Calculated properties

| crystal | space group | system | functional | calculated band-gap energy [eV] |
|---|---|---|---|---|
| ordered Mo0.75W0.25SSe | Pm | - | B3PW91 | 1.95 |
| FePtCu2 | I-4m2 | (100) slab, 5.5-Å-thick slab | DFT-HSE06 | 0.00 |
| ordered Mg0.4Zn0.6S | I-4m2 | (100) slab, 7.7-Å-thick slab | DFT (LDA) | 2.82 |
| Ca2Ag2SeTeF2 | P4mm | - | GAM | 1.08 |